Formula	Symmetry	Case	Functional	Remark	Result
hydroxylated (0001) face of La2O3 in the hexagonal phase with an areal density of 10.0 OH per nm²	-	band of the Mo-O stretch of OH bonded to two La and Mo (one mode per cell) at the reacting site after the step O-H* + MoO2Cl2 → O-MoO2Cl* + HCl, in-plane cell area of 1.2 nm²	rev-vdW-DF2	such values missed their lab check in r2SCAN+rVV10; one of several forms of this termination; the product may have lower forms	harmonic wavenumber 493 cm⁻¹
otherwise H-passivated Si(001)-(2×1) surface	-	band of the antisymmetric Si-H stretch of SiH3 bonded to Si (mixed with the antisymmetric Si-H stretch of SiH3 bonded to C; one mode per cell) at the reacting site after the step Si2H6(g) → SiH3* + SiH3* (at the two atoms of one dimer (bare Si and bare C)), in-plane cell area of 2.4 nm²	rev-vdW-DF2	the product may have lower forms	harmonic wavenumber 2141 cm⁻¹
rutile SnO2	P42/mnm	Ga on Sn's site next to interstitial H, charge 0, Cs symmetry, local vibrational mode: the 3rd highest of 4, a bend or wag of H across its bond to O	DFT-r2SCAN	-	harmonic wavenumber 883 cm⁻¹; harmonic LVM frequency with one ¹⁶O located 0.98 Å from the defect H replaced by ¹⁸O 879 cm⁻¹
cubic diamond (C)	-	complex of a carbon self-interstitial and a magnesium substitutional, charge -2, C1 but nearly Cs symmetry, local vibrational mode: the 2nd highest of 2 found about its light atoms, mostly of atoms other than the defect's C	PBEsol at r2SCAN's lattice	the defect has a further local mode, which wasn't calculated	harmonic wavenumber 1442 cm⁻¹
OH-covered monoclinic HfO2(-111) (2.3 terminal OH nm⁻², 2.3 bridging OH nm⁻²)	-	band of the Hf-O stretch of OH bonded to two Hf (one mode per cell) at the reacting site before the step O-MoF5* + H2O → O-MoF4(OH)* + HF (earlier: MoF6 binds at O-H and loses F as HF), in-plane cell area of 1.3 nm²	DFT-PBEsol	such values missed their lab check in r2SCAN+rVV10; other bonds also changed, which the equation doesn't show; less sure, as it couples to atoms that were held	harmonic wavenumber 518 cm⁻¹
C-type O3Sc2	-	nitrogen dopant on an oxygen site, charge -1, C1 symmetry, local vibrational mode: the only one	HSE06 at r2SCAN's lattice	its lab check passed, but had no case like this; may lie within the host's longitudinal optical band	harmonic wavenumber 746 cm⁻¹
(2×1)-reconstructed Ge(100) surface with each dimer capped by one OH and one H and all OH on the same side of the row	-	band of the N-C stretch of CH3 bonded to N (mixed with the N-C stretch of CH2 bonded to C and N; the higher in wavenumber of 2 such; 3 modes per cell) at the reacting site after the step O-H* + Hf(NEtMe)4 → O-Hf(NEtMe)3* + HNEtMe, in-plane cell area of 1.3 nm²	r2SCAN+rVV10	the product may have lower forms	harmonic vibrational frequency (intensity-weighted average) 1150 cm⁻¹
Q³ α-cristobalite SiO2(101) surface (4.9 SiOH nm⁻²)	-	band of the O-H stretch of weakly hydrogen-bonded OH bonded to Si (the lower in wavenumber of 2 such; one mode per cell) at the reacting site before the step Al-O-H* + HfCl4 → Al-O-HfCl3* + HCl (earlier: AlMe3 monomer binds at O-H and loses Me as CH4, then H2O replaces the grafted group's Me with OH, releasing CH4 (twice)), in-plane cell area of 1.6 nm²	DFT-PBEsol	such values missed their lab check in r2SCAN+rVV10	harmonic wavenumber 3492 cm⁻¹
β-Si3N4(0001) with 6.0 NH2 and 6.0 NH per nm²	-	band of the antisymmetric Si-N stretch of NH bonded to two Si (one mode per cell) at the reacting site after the step N-H* + SiCl4 → N-SiCl3* + HCl, 1.5 nm² cell	r2SCAN+rVV10	such values missed their lab check in r2SCAN+rVV10; the product may have lower forms	harmonic wavenumber 1046 cm⁻¹
wurtzite AlN	P63mc	interstitial Al, charge +3, Cs symmetry, local vibrational mode: the highest of 2, mostly of atoms other than the defect's Al	PBEsol at r2SCAN's lattice	may lie within the host's longitudinal optical band	harmonic wavenumber 905 cm⁻¹
bare Mo(110)	-	band of the C-C stretch of CH3 bonded to C (mixed with the rock of CH3 bonded to C; the 2nd highest in wavenumber of 3 such; one mode per cell) at the reacting site after the step SiH3(NiPr2) → SiH3* + NiPr2*, 1.1 nm² cell	r2SCAN+rVV10	such values missed their lab check in r2SCAN+rVV10; the product may have lower forms	harmonic wavenumber 834 cm⁻¹
uncovered (0001) face of ruthenium	-	band of the Ru-C stretch of CH bonded to two C, Pt and Ru (mixed with the skeletal bend at CH bonded to two C, Pt and Ru; 2 modes per cell) at the reacting site after the step Pt(MeCp)Me3 → C9H15Pt* + H* (Pt(MeCp)Me3 dissociates at a C-H bond of the ring's methyl), in-plane cell area of 1.0 nm²	DFT-PBEsol	such values missed their lab check in r2SCAN+rVV10; the product may have lower forms	harmonic vibrational frequency (intensity-weighted average) 340 cm⁻¹
4H-SiC(0001) with one Si–OH bond at every outermost Si atom	-	band of the symmetric N-C stretch of CH3 bonded to N (3 modes per cell) at the reacting site after the step O-H* + Hf(NMe2)4 → O-Hf(NMe2)3* + HNMe2, in-plane cell area of 1.0 nm²	r2SCAN+rVV10	an idealized termination; the product may have lower forms	harmonic vibrational frequency (intensity-weighted average) 959 cm⁻¹
bare Ir(111)	-	band of the antisymmetric deformation of CH3 bonded to Ir (mixed with the umbrella of CH3 bonded to N; antisymmetric deformation of CH3 bonded to Si; 2 modes per cell) at the reacting site after the step SiMe3* → SiMe2* + Me* (earlier: SiMe3(NMe2) dissociates at its bond to NMe2), 1.0 nm² cell	DFT-PBEsol	such values missed their lab check in r2SCAN+rVV10; the product may have lower forms	harmonic vibrational frequency (intensity-weighted average) 1364 cm⁻¹
GaN	-	complex of a silicon dopant on a gallium site and a magnesium dopant on a gallium site, charge 0, C1 symmetry, local vibrational mode: the 2nd highest of 9, mainly a stretch of N-Si	PBEsol at r2SCAN's lattice	may lie within the host's longitudinal optical band	harmonic wavenumber 753 cm⁻¹
cubic Y2O3	Ia-3	interstitial H next to interstitial H, charge 0, C1 symmetry, local vibrational mode: the 2nd highest of 6	HSE06 at r2SCAN's lattice	the structure may be metastable in r2SCAN	harmonic wavenumber 1238 cm⁻¹
uncovered (111) face of rhodium	-	band of the antisymmetric deformation of CH3 bonded to Al and Rh (one mode per cell) at the reacting site after the step AlMe3 → AlMe2* + Me*, in-plane cell area of 1.0 nm²	rev-vdW-DF2	such values missed their lab check in r2SCAN+rVV10; the product may have lower forms	harmonic wavenumber 1357 cm⁻¹
hydroxyl-terminated α-Al2O3(0001) (15.3 μ-OH/nm²)	-	band of the symmetric Si-C stretch of CH3 bonded to Si (one mode per cell) at the reacting site before the step O-SiMe3* + Al2Me6 → O-Al2Me5* + SiMe4 (earlier: SiMe3(NMe2) binds at O-H and loses NMe2 as HNMe2), in-plane cell area of 1.4 nm²	rev-vdW-DF2	such values missed their lab check in r2SCAN+rVV10	harmonic wavenumber 619 cm⁻¹
InP	-	complex of a phosphorus antisite on the indium site and a magnesium dopant on an indium site, charge -1, C1 symmetry, local vibrational mode: the 13th highest of 14 found about its light atoms, in a phonon gap	DFT-r2SCAN	its lab check passed, but had no case like this; further local modes may be missing	harmonic wavenumber 202 cm⁻¹; harmonic frequency with ²⁶Mg replacing ²⁴Mg at the defect's Mg site 199 cm⁻¹
2H-WSe2	P63/mmc	Cl on Se's site next to interstitial H, 2H polytype, at the measured lattice, charge 0, Cs symmetry, local vibrational mode: the 3rd highest of 3, a bend or wag of H across its bonds to W and Cl	DFT-PBEsol	-	harmonic wavenumber 605 cm⁻¹
otherwise H-terminated Si0.5Ge0.5(001)-(2×1)	-	band of the antisymmetric Ge-H stretch of GeH3 bonded to Si (4 modes per cell) at the reacting site after the step Ge2H6(g) → GeH3* + GeH3* (at the two atoms of one dimer (bare Si and bare Si)), in-plane cell area of 2.5 nm²	rev-vdW-DF2	the product may have lower forms	harmonic vibrational frequency (intensity-weighted average) 2062 cm⁻¹
baddeleyite (O2Zr)	-	complex of a silicon dopant on a zirconium site and a gallium dopant on a zirconium site, charge -1, C1 symmetry, local vibrational mode: the 2nd highest of 3	DFT-r2SCAN	its lab check passed, but had no case like this	harmonic wavenumber 869 cm⁻¹; ω_harm (defect ²⁸Si → ³⁰Si) 861 cm⁻¹
HfO4Zr	Pc	complex of the hydrogen interstitial and a titanium dopant on a hafnium site, polar orthorhombic phase, Hf and Zr in alternate (001) planes, charge -3, C1 symmetry, local vibrational mode: the 2nd highest of 3	DFT-r2SCAN	-	harmonic wavenumber 1370 cm⁻¹; wavenumber ν̃ in the harmonic approximation for ²H on the defect's H site 983 cm⁻¹
GaP	-	complex of a silicon dopant on a gallium site and a magnesium dopant on a gallium site, charge 0, Cs symmetry, local vibrational mode: the highest of 4 found about its light atoms, mainly a stretch of P-Si	HSE06 at r2SCAN's lattice	-	harmonic vibrational frequency (64-site supercell, single k-point) 487 cm⁻¹